[CCSD(T)//ωB97X-D3(BJ)] gas-phase dissociative ionization e⁻ + Mg(NH2)(OiPr) → Mg(OiPr) + NH2⁺ + 2 e⁻ (remark: not checked against measurements): Eth (thermochemical, 0 K) = 14.70 eV
[r²SCAN] a-In-Zn-O (cation ratio In:Zn = 1:2), Zn atom (bonded to 4 O; 3.78 Å from the defect) at an O vacancy (charge 0; the missing O was bonded to 2 In and 2 Zn; nearest metals Zn at 1.7 Å, In at 1.8 Å, In at 2.1 Å, Zn at 2.9 Å and Zn at 3.5 Å) (remark: such values missed their lab check; a learned potential made the glass; it may ionize in a larger cell): C_Q (e²qQ/h) of ⁶⁷Zn = 19.1 MHz, η (EFG) = 0.54
[LDA] perovskite SrTiO3 with 1 Hf for Ti in 4 formula units, (001) film at +1% biaxial strain, space group P1, pseudocubic axes a ≤ b, single domain at 0 K and fixed strain (remark: the same calculation in r2SCAN+rVV10 missed its lab check; for one orientation of the dopants; seems to include a switch that may be irreversible; the cell is polar, so this may be a frozen ferroelectric's response; r2SCAN+rVV10 missed a lab check of how strain shifts anatase's soft mode; omits the quantum motion that keeps real SrTiO3 non-polar): field-induced polarization perpendicular to the film at 1 MV/cm, for the softer field polarity = 22.96 μC cm⁻², capacitive energy density at 1 MV/cm (E ⊥ film plane, softer bias direction) = 9.33 J/cm³
[r2SCAN+rVV10//rev-vdW-DF2] dissociation of adsorbed SiClI into SiI* and Cl* on Si-terminated C54 TiSi2(111) (remark: the same calculation in rev-vdW-DF2 missed its lab check; no saddle was found on the path): maximum energy along the proposed reaction path, relative to the adsorbed reactant = 0.60 eV
[r²SCAN] Sc-doped wurtzite GaN with Sc on 50% of cation sites, (0001) film under +3% biaxial strain, one quasirandom Ga24Sc24N48 supercell, lowest of the unconstrained polarization-reversal paths found, 48 f.u. reversed (remark: not checked against measurements): ΔEsw (switching barrier) = 35.2 meV per formula unit
[r2SCAN+rVV10] tetragonal (P42/nmc) ZrO2 with Ga on 6.25% of the cation sites and compensating vacancies on 1.56% of the O sites, clamped to the polar phase's (111) plane at 0% biaxial strain, in its own lowest orientation, one quasi-random Zr30Ga2O63 cell: mean Z* of Ga = 3.31 e, mean Z* of Zr = 5.39 e, mean Z* of O = -2.67 e
[DD-r2SCAN] C (No. 227), As on a lattice site, M_tot = 0 μ_B at q = +1, M_tot = 1 μ_B at q = 0 (remark: such values missed their lab check): relaxation energy in charge state +1, from the equilibrium geometry of charge state 0 = 0.17 eV, electron–phonon coupling strength (Huang–Rhys factor) in charge state +1, from the geometry of charge state 0 = 3.2, effective phonon energy ħΩ in charge state +1, along the +1/0 configuration coordinate = 55 meV, relaxation energy in charge state 0, from the equilibrium geometry of charge state +1 = 0.09 eV, electron–phonon coupling strength (Huang–Rhys factor) in charge state 0, from the geometry of charge state +1 = 2.3, effective phonon energy ħΩ in charge state 0, along the +1/0 configuration coordinate = 38 meV
[r2SCAN on r2SCAN+rVV10 geometries] ZrO2 in non-crystalline form, one N2 molecule, at the migration bottleneck of one glass model, inside a ring with 5 Zr and 5 O members, centred 1.2 Å from the nearest atom before gas insertion, tightest contact 2.25 Å from guest N to host O (remark: not checked against measurements; a learned potential made the glass; bonds of the glass change; for the intact gas, which may also react with the glass; a lower path may be missing): energy barrier for permeation from the gas phase to the highest saddle point on the most favourable path through the glass = 5.04 eV, diffusion activation energy ED (maximum along the most favourable pathway through the glass, measured from the most stable site) = 3.58 eV
[r²SCAN] wurtzite BeO (P63mc), Ti on Be's site: closest titanium–oxygen distance, charge state +2 = 1.79 angstrom, titanium displacement from the lattice site in the +2 charge state = 0.13 angstrom, closest titanium–oxygen distance, charge state +1 = 1.84 angstrom, titanium displacement from the lattice site in the +1 charge state = 0.22 angstrom, closest titanium–oxygen distance, charge state 0 = 1.95 angstrom, titanium displacement from the lattice site in the 0 charge state = 0.19 angstrom
[PBE0-D3(BJ) on r2SCAN+rVV10 geometries] amorphous Ta3N5, reaction Ta-N + H2O → Ta-OH + H-N of one molecule with one Ta-N bond, at one 2.09 Å bond picked as typical, with the attacked Ta bonded to 5 N, and the leaving N to 4 Ta at angles of 97°, 99° and 148° to the bond (remark: barely checked against measurements; a learned potential made the glass; other bonds change too; probably about 0.2 eV too low, to judge by coupled cluster on molecules; the search is unsure in glasses with a metal; the attacked bond doesn't fully break): E(TS) − E(free molecule) − E(empty glass) = 0.29 eV, energy barrier relative to the most stable pre-reaction complex at the bond = 0.88 eV
[GGA-PBEsol] polar orthorhombic Pca2_1 phase of ZrO2 with 12.5% of its cations replaced by La plane by plane in adjacent planes normal to its a axis and 3.12% of its O sites vacant for charge compensation, uniform P → −P switching, O through the cation planes via Pbcm, unstressed Zr28La4O62 cell (remark: the same calculation in r2SCAN+rVV10 missed its lab check; a more distorted form of the stress-free polar phase is lower; includes an atom's hop to another site; real films switch at far lower fields): intrinsic Ec from the steepest slope of the path (forward) = 17.8 MV/cm, intrinsic switching field from the maximum slope of the energy path, backward = 13.7 MV/cm
[rev-vdW-DF2] the reaction HI* + O* → OH* + I* on Si-terminated tetragonal MoSi2(112) (remark: this method missed its lab check; the surface itself rearranges; the top lies below the separated reactants or products): activation energy relative to the separately adsorbed reactants = -0.02 eV
[HSE] PdSb3Zr2 (No. 115), r2SCAN-relaxed structure: mean Fermi velocity vF = 6.93 ×10⁵ m/s
[harmonic transition-state theory on r2SCAN+rVV10//rev-vdW-DF2] Zn(C2H5)Cl(ads) → Zn(C2H5)(ads) + Cl(ads) on the Mo(110) surface (remark: the same calculation in rev-vdW-DF2 missed its lab check on barriers; no saddle, as the path falls straight to the products; a reactant or product has no intact minimum): log10 of the site-normalized backward rate constant in s⁻¹ at unit coverages, 300 °C = 4.4
[r2SCAN with half a core hole] amorphous In-Ga-Zn oxide (In:Ga:Zn = 1:1:4), O atom (neighbours Ga at 1.81 Å (which has 4 O), Zn at 1.92 Å (4 O), Zn at 1.95 Å (4 O)), defect-free, quenched sample 4, 1 eV broadening, energy scale calibrated to ZnO's measured peak (remark: such values missed their lab check; a learned potential made the glass): photon energy at which the O K-edge absorption cross section first reaches 0.25 Mb = 532.33 eV, E_centroid (O K-edge XAS, 528–548 eV) = 538.90 eV, oxygen K-edge absorption peak energy (1st of 2 peaks) = 537.0 eV, E_peak (O K-edge XAS, 2nd of 2 peaks) = 546.4 eV
[PBE0-D3(BJ)/SMD//B3LYP-D4] Ge-O bond breaking by H2O2(aq), without O-O scission, in GeO2 modeled as a GeF3-OGe(OH)3 cluster, associative pathway, 3 additional explicit waters, etchant concentration 1 mol/L (remark: this method missed its lab check): largest free energy barrier at 25 °C measured from the reactants or any preceding minimum = 38.0 kJ mol⁻¹, log10 k (Eyring, per bond, k in s⁻¹, 25 °C, 1 M etchant) = 6.1
[r2SCAN+rVV10 with PBEsol's Born charges and ε∞] rutile TiO2 supercell (8 formula units) containing 1 interstitial H plus 1 Al substituting for Ti, most stable structure found, P1 symmetry, monodomain (101) film epitaxially constrained to RuO2, axes referred to ideal rutile, evaluated at fixed strain and 0 K (remark: this method missed its lab check; for one orientation of the dopants; r2SCAN+rVV10 missed a lab check of how strain shifts anatase's soft mode; undoped rutile TiO2 comes out much too soft): field-induced polarization perpendicular to the film at 1 MV/cm, for the softer field polarity = 11.36 μC cm⁻², capacitive energy density at 1 MV/cm (E ⊥ film plane, softer bias direction) = 5.75 J/cm³
[scalar-relativistic r2SCAN] neutral Li atom interacting with a neutral Tc atom in vacuum, lowest electronic state found, unrestricted calculation: difference between the numbers of majority- and minority-spin electrons at 0.35 Å = 2, difference between the numbers of majority- and minority-spin electrons at 0.4 Å = 2, difference between the numbers of majority- and minority-spin electrons at 0.45 Å = 2, difference between the numbers of majority- and minority-spin electrons at 0.5 Å = 2, difference between the numbers of majority- and minority-spin electrons at 0.6 Å = 2, difference between the numbers of majority- and minority-spin electrons at 0.7 Å = 2
[r2SCAN+rVV10] single Ru adatom on the Cu_0.75Ta_0.25 top layer of Cu(111) (remark: the adatom is metastable, as it's lower once it enters or rearranges the surface; the added element's arrangement is assumed): nearest-neighbour distance to Ta at the preferred adsorption site = 2.19 angstrom, adatom z coordinate at its ground-state site, with the clean surface's topmost atom at z = 0 = 1.68 angstrom, q_Bader at the most stable adsorption site = -0.34 e, size of the adatom's Hirshfeld spin moment at its lowest-energy binding site = 0.00 μB
[r2SCAN+rVV10] a-InGaZnO4 with a surface OH coverage of 6.9 per nm², reaction OH* + BuSH → SBu* + H2O (BuSH = butanethiol), surface cell area 1.16 nm² (remark: this method missed its lab check on barriers; one patch of a glass that a learned potential made; the slab has a lower form): activation barrier from the adsorbed state = 0.27 eV, transition-state level, with the zero of energy at the separated reactants = -0.73 eV
[rev-vdW-DF2//r2SCAN+rVV10] α-cristobalite SiO2(101) slab terminated with chlorine at 4.9 atoms/nm², Mo(CO)6 adsorbed, surface cell area 1.63 nm² (remark: not checked against measurements): adsorption energy of the intact molecule, negative when bound = -0.37 eV
[r2SCAN+rVV10] antipolar orthorhombic ZrO2 (Pbca) with 12.5% of the cations replaced by Al and 6.25% of the anions by F, 0 GPa, Zr28Al4O60F4 quasirandom supercell, single configuration: average AIM (Bader) charge of Al = 2.59 e, average AIM (Bader) charge of Zr = 2.69 e, average AIM (Bader) charge of O = -1.37 e, average AIM (Bader) charge of F = -0.83 e
[r2SCAN on HSE06 geometries] c-Si, F at an interstitial site neighboring C on a lattice site, charge 0, spin 1/2, about Cs symmetry, nucleus: C with 4 Si at 1.95 to 2.01 Å, part of the defect, 1.95 Å from the atom with the most spin (remark: this charge is never the stable one; probably depends on the cell's size; in a test radical the isotropic part was over 25% off the all-electron value): A_iso(¹³C) = 92.7 MHz, b(¹³C) (where A∥ = a + 2b) = 0.63 MHz
[rev-vdW-DF2] the reaction CH2CHCHC* → CHCHCHC* + H* on Al/Sc-terminated Al3Sc(111) (remark: not checked against measurements): ΔE of reaction with adsorbates at infinite separation = -0.30 eV